Task: estimate the DFT-LDA result for As1 Ba1 Ge1 Rh2 [#107] (+1.5% biaxial strain in the (001) plane).
Answer: D(E) averaged from about 0.2 eV below to about 0.2 eV above E_F 0.535 states/eV per atom